DFT results

* NdMnPO in P4/nmm: r2SCAN maximum atomic-sphere spin moment excluding 4f moments 3.67 μ_B
* MgCrF5 in P21/c: r²SCAN+U number of electrons in occupied 3d states per Cr atom 3.8, occupied Cr 3d band centre relative to the VBM -2.24 eV, number of electrons in occupied 2p states per F atom 5.7, occupied F 2p band centre relative to the VBM -3.82 eV
* SnN2F2 in Cm: r²SCAN+rVV10 shifted to the HSE06 gap real part of the refractive index at 589 nm with the electric field 51° off the a axis 1.61, refractive index for 589 nm light polarised parallel to the b-axis 1.66, refractive index at 589 nm at 22° to the c axis 1.72
* Sr<sub>8</sub>As<sub>5</sub>Br in I-4: r²SCAN with spin–orbit coupling SOC-induced split-off energy of the valence band 0.22 eV, VB spin splitting 0.00 meV, spin-orbit-induced spin splitting in the conduction band 0.00 meV